Simulation summary

r2SCAN predicts that amorphous Cu₅₀Zr₅₀ with one added Nb atom (geometry-optimized from the largest cavities, site average) (remark: not checked against measurements; a learned potential made the glass; other atoms move most in some hops) has a solution energy at the easiest hop's saddle (against bulk Nb) of 1.81 eV. RPBE on r²SCAN geometries gives amorphous Ru₄₆W₂₈N₂₆ with one added Nb atom (geometry-optimized from the largest cavities, site average) (remark: the same calculation in r2SCAN missed its lab check; a learned potential made the glass; the glass settled further at some sites; an estimate, as the glass settled further at some sites; single hops understate the barrier to diffusion) a solution energy at the easiest hop's saddle (against bulk Nb) of 0.63 eV. RPBE on r²SCAN geometries gives amorphous TaN with one added Ti atom (geometry-optimized from the largest cavities, site average) (remark: the same calculation in r2SCAN missed its lab check; a learned potential made the glass; an estimate, as the glass settled further at some sites; single hops understate the barrier to diffusion) a solution energy at the easiest hop's saddle (against bulk Ti) of 0.80 eV. PBEsol on r²SCAN geometries predicts that amorphous Ru₈₀P₂₀ with one added Zr atom (geometry-optimized from the largest cavities, site average) (remark: not checked against measurements; a learned potential made the glass; other atoms move most in some hops) has a solution energy at the easiest hop's saddle (against bulk Zr) of 1.21 eV. r2SCAN gives an extra Sb atom in amorphous Ru46W28N26 (relaxed from the largest voids, mean over sites) (remark: this method missed its lab check; a learned potential made the glass; an estimate, as the glass settled further at some sites; single hops understate the barrier to diffusion) a solution energy at the easiest hop's saddle (against bulk Sb) of 2.43 eV. PBEsol on r²SCAN geometries gives amorphous Pd₈₀Si₂₀ with one added Au atom (geometry-optimized from the largest cavities, site average) (remark: not checked against measurements; a learned potential made the glass; other atoms move most in some hops) a solution energy at the easiest hop's saddle (against bulk Au) of 1.54 eV. PBEsol on r²SCAN geometries gives amorphous W₅₀Si₂₀N₃₀ with one added Ru atom (geometry-optimized from the largest cavities, site average) (remark: the same calculation in r2SCAN missed its lab check; a learned potential made the glass; an estimate, as the glass settled further at some sites; single hops understate the barrier to diffusion) a solution energy at the easiest hop's saddle (against bulk Ru) of 1.69 eV. RPBE on r²SCAN geometries predicts that amorphous Ta₅₀C₂₅N₂₅ with one added Mo atom (geometry-optimized from the largest cavities, site average) (remark: the same calculation in r2SCAN missed its lab check; a learned potential made the glass; an estimate, as the glass settled further at some sites; the glass settled further at some sites; single hops understate the barrier to diffusion) has a solution energy at the easiest hop's saddle (against bulk Mo) of 2.57 eV. RPBE on r²SCAN geometries predicts that amorphous Ti₃₅Al₁₅N₅₀ with one added Mg atom (geometry-optimized from the largest cavities, site average) (remark: the same calculation in r2SCAN missed its lab check; a learned potential made the glass; an estimate, as the glass settled further at some sites; single hops understate the barrier to diffusion) has a solution energy at the easiest hop's saddle (against bulk Mg) of 1.62 eV. PBEsol on r²SCAN geometries predicts that amorphous Ni₆₀Nb₄₀ with one added Bi atom (geometry-optimized from the largest cavities, site average) (remark: not checked against measurements; a learned potential made the glass; some hops end in hardly any well) has a solution energy at the easiest hop's saddle (against bulk Bi) of 3.42 eV. RPBE on r²SCAN geometries gives amorphous TaN with one added Sn atom (geometry-optimized from the largest cavities, site average) (remark: the same calculation in r2SCAN missed its lab check; a learned potential made the glass; the glass settled further at some sites; an estimate, as the glass settled further at some sites; single hops understate the barrier to diffusion) a solution energy at the easiest hop's saddle (against bulk Sn) of 4.41 eV.